α-Al2O3 (No. 167), N interstitial defect, charge +1, spin 1, about C1 symmetry, nucleus: O with 4 Al at 1.87 to 1.99 Å, 2.47 Å from the atom with the most spin | r2SCAN on HSE06 geometries (remark: a lower, rearranged state exists; the ground state is unsure; in a test radical the isotropic part was over 25% off the all-electron value) | isotropic hyperfine parameter a for ¹⁷O: -9.99 MHz | A_dip(¹⁷O) (A∥ = A_iso + 2A_dip): -4.73 MHz
monoclinic ZrO2, Ru at the Zr position | r2SCAN with HSE06 band edges (remark: a charge may not be stable; the carriers may be the host's own; a further charge may be stable) | most positive stable charge: 4 e
wurtzite Zn0.67Mg0.33O with zirconium substituted on 2.08% of cation sites and a compensating cation-vacancy concentration of 2.08% of cation sites, stress-free, one quasi-random Zn30Mg16ZrO48 cell | LDA (remark: not checked against measurements) | kt²: 21.0 %
a parallel bilayer of GaSe midway between AbbA BccB and AbbA CaaC stacking, sites lettered from the bottom, anions in capitals | LDA (remark: not checked against measurements) | relative energy with respect to AbbA BccB stacking: 14.63 meV per unit cell | van der Waals gap (distance between facing atomic planes): 3.240 Å
Ru(acac)3 adsorbed on Ru(0001) precovered with 1.3 acac per nm², 1.59 nm² cell, acac: acetylacetonate | rev-vdW-DF2 | d_min(C–Ru), adsorbate C to surface Ru: 2.17 Å | d_min(H–Ru), adsorbate H to surface Ru: 1.85 Å | d_min(O–Ru), adsorbate O to surface Ru: 2.03 Å | C–H bond length in the adsorbate: 1.19 Å | r_max(C–C), adsorbate-internal bonds: 1.52 Å | longest Ru-O bond length in the adsorbate: 2.10 Å
layered hexagonal (held flat) AlN with Lu on 50% of the cation sites, stress-free, one quasi-random Al24Lu24N48 cell | r2SCAN+rVV10 | average effective coordination number of Al: 4.1 | mean bond length around Al: 1.986 Å | average effective coordination number of Lu: 4.7 | mean bond length around Lu: 2.216 Å | average effective coordination number of N: 4.1 | mean bond length around N: 2.080 Å
SiO2(101) (α-cristobalite, single SiOH: 4.9 nm⁻²), Ti atom (bonded to 4 I, and to O of the surface) of intact adsorbed TiI4, coverage 0.61 per nm² | PBEsol ΔSCF on r2SCAN+rVV10 geometries (remark: its lab check passed, but had no case like this; its calibration, in a metal, may not carry over; less sure for a transition metal in a compound) | Ti 2p3/2 core-level binding energy (CLBE, from the surface's pre-adsorption vacuum level, aligned to one measured peak): 462.30 eV
interstitial oxygen just below the niobium (110) surface, 1.6 O atoms/nm², most stable site 2.15 to 4.3 Å deep | rev-vdW-DF2 | maximum host-atom displacement Δr_max: 0.48 Å | energy cost of distorting the host lattice: 0.92 eV
rutile TiO2 with 1 Ti replaced by Al and 1 by Ta in a supercell of 8 formula units, lowest arrangement found, stress-free, space group Cm | PBEsol (remark: not checked against measurements) | lowest zone-centre optical mode frequency (24-atom cell, LO–TO splitting neglected): 52 cm-1 | Gamma-point frequency of the top optical branch (24-atom cell, nonanalytic term omitted): 837 cm-1
the aqueous reaction HF + [Al(OH)3(NH2)]⁻ → NH3 + [AlF(OH)3]⁻, undissociated molecules at 1 mol/L in pure water, no explicit solvent | ωB97M-V/C-PCM//B3LYP-D4 (remark: checked against only a few measurements; continuum solvation is poor at so high a charge) | reaction free energy at 25 °C: -143.7 kJ/mol
SrHgSn (No. 186), r2SCAN structure | PBEsol + Boltzmann transport with a constant mean free path (remark: the same calculation in r2SCAN missed its lab check) | ordinary R_H at 295 K (H ∥ a, low-field limit, negative if electron-like): -50.6 ×10⁻¹⁰ m³/C | ordinary Hall resistivity per unit field ρ_H/B at 295 K for weak B along c (negative for electron-like conduction): -50.1 ×10⁻¹⁰ m³/C | orientation-averaged normal Hall coefficient at 295 K (low field, negative for n-type conduction): -50.4 ×10⁻¹⁰ m³/C
ordered Hf0.5Zr0.5O2 (No. 7), pair made of Ga at the Hf position and F at the O position, an ordered alloy, in its lowest form at each charge | HSE06 (remark: not checked against measurements) | V_rel (q = 0): -0.6 Å3 | formation energy sensitivity to equibiaxial tensile strain in the (001) plane for the defect with charge 0, ∂E_form/∂ε: 1 meV/% | strain coefficient of the formation energy for uniaxial stress along [100], tension positive, charge state q = 0: -23 meV/%
MoOF3 adsorbed on Mo(110) | detailed balance with unit sticking on rev-vdW-DF2 (remark: this method missed its lab check on binding energies) | log10 of the thermal desorption rate constant k_des in s⁻¹ at 200 °C: -25.0 | log10 of the thermal desorption rate constant k_des in s⁻¹ at 300 °C: -17.3 | log10 of the thermal desorption rate constant k_des in s⁻¹ at 400 °C: -11.9
amorphous Ga-Zn mixed oxide with a molar Ga-to-Zn ratio of 5:1, O atom (bonded to 2 Ga and 1 Zn; 3.32 Å from the defect) at an O vacancy (charge +2; the missing O was bonded to 1 Ga and 2 Zn; nearest metals Ga at 2.3 Å, Zn at 2.9 Å, Ga at 2.9 Å, Zn at 2.9 Å and Ga at 3.3 Å) | LAK on r2SCAN geometries (remark: such values missed their lab check; a learned potential made the glass) | ¹⁷O C_Q: 5.23 MHz
HfO2 with the tetragonal P42/nmc structure, clamped to the polar phase's (001) plane at -3% biaxial strain, in its own lowest orientation | r2SCAN+rVV10 (remark: not checked against measurements) | shortest cell edge in the pseudocubic setting: 4.868 Å | middle pseudocubic lattice parameter: 5.074 Å | largest pseudocubic lattice parameter: 5.224 Å
Mo adatom (on S face) on free-standing Janus 2H-MoSSe monolayer | HSE06 (remark: the same atoms are lower as another defect; such sites, shapes and spins missed their lab check) | μ_spin, net, at charge +1: 5 μB | μ_spin, net, at charge 0: 4 μB
NH2/NH-terminated amorphous Si3N4 (4.3 NH2/nm², 4.3 NH/nm²), bis(ethylcyclopentadienyl)ruthenium adsorbed on a full inhibitor layer of dichlorodimethylsilane (bound by SiMe2Cl2 + H* → SiC2H6Cl* + HCl; 2.6 per nm²), 1.16 nm² cell, gas at 10 Pa | transition-state theory on rev-vdW-DF2//r2SCAN+rVV10 (remark: not checked against measurements; one patch of a glass that a learned potential made; the slab has a lower form; with estimated vibrations) | log10 θ_eq of the intact molecule at 250 °C, neglecting reactions: -7.9
C in place of one N atom in the top plane of the TiN(100) surface | rev-vdW-DF2 (remark: run without spin, though it may be magnetic) | signed vertical distance of C above the clean slab's top atoms: 0.05 Å | shift of C from its lattice site: 0.05 Å | nearest C–Ti separation: 2.12 Å | Bader effective charge of C: -1.71 e | maximum host-atom displacement Δr_max: 0.02 Å
adsorbed CH3O on the Ru/Si-terminated (110) surface of CsCl-type RuSi, 0.97 nm² cell | rev-vdW-DF2 (remark: not checked against measurements; the surface itself rearranges) | ΔE_f per adsorbate at θ = 9.3 nm⁻² (ref. CH4(g), H2O(g), H2(g)): 0.76 eV
amorphous In-Ga mixed oxide with a molar In-to-Ga ratio of 3:1, O atom (neighbours Ga at 1.91 Å (which has 4 O), In at 2.18 Å (5 O), In at 2.29 Å (6 O), In at 2.36 Å (6 O); 3.76 Å from the defect) at an O vacancy (charge +2; the missing O was bonded to 2 In and 2 Ga; nearest metals In at 2.2 Å, Ga at 2.4 Å, In at 2.5 Å, Ga at 2.6 Å and Ga at 3.4 Å) | HSE06 on r2SCAN geometries (remark: such values missed their lab check; a learned potential made the glass; includes a lasting rearrangement of the glass) | ¹⁷O C_Q: 2.72 MHz | EFG asymmetry parameter η: 0.63
YNiAl3 (No. 62), r2SCAN structure, axes b < a < c | r2SCAN + Boltzmann transport with a constant mean free path (remark: not checked against measurements) | [ρ(B) − ρ(0)]/ρ(0) (orbital, B ⊥ J, mean of three axes, Bλ = 100 T nm): 2.0 % | [ρ(B) − ρ(0)]/ρ(0) (orbital, B ⊥ J, mean of three axes, Bλ = 1000 T nm): 44 % | longitudinal orbital magnetoresistance Δρ/ρ at Bℓ = 100 T nm, averaged over three axes: 0.67 % | longitudinal orbital magnetoresistance Δρ/ρ at Bℓ = 1000 T nm, averaged over three axes: 12 %
gas-phase reaction SiH2Me2 → SiH2Me + Me | a collision-limit estimate on CCSD(T)//PBE0-D3(BJ) (remark: not checked against measurements) | log10 of the upper limit to the high-pressure-limit rate constant (s⁻¹) at 200 °C: -22.5 | log10 of the upper limit to the high-pressure-limit rate constant (s⁻¹) at 300 °C: -15.3 | log10 of the upper limit to the high-pressure-limit rate constant (s⁻¹) at 400 °C: -10.3
silicon (amorphous, hydrogenated, 10 at.% H, cell formula H12Si108), reaction Si-Si + HF → Si-F + H-Si of one molecule with one Si-Si bond, at one 2.37 Å bond picked as typical, with the attacked Si bonded to 4 Si, and the leaving Si to 4 Si at angles of 90°, 96° and 116° to the bond | r2SCAN+rVV10 (remark: not checked against measurements; a learned potential made the glass; some cells of the glass have a lower form) | initial-state energy (molecule next to the bond) referenced to the free gas and the bare glass: 0.94 eV
amorphous InGaZnO4 (cooled at 270 K/ps), O atom (neighbours Ga at 1.81 Å (which has 3 O), Zn at 2.00 Å (4 O), In at 2.07 Å (6 O); 2.91 Å from the defect) at interstitial H (charge -1; as H on metal; nearest metals Ga at 1.6 Å, Zn at 3.0 Å, In at 3.0 Å, Zn at 3.1 Å and Ga at 3.2 Å) | HSE06 ΔSCF on r2SCAN geometries (remark: not checked against measurements; a learned potential made the glass; usually not the lowest form at this charge; includes a lasting rearrangement of the glass; without the cell's charged background, about 0.2 eV higher per unit of positive charge) | O 1s BE shift vs. mean O BE of the defect-free film: -0.18 eV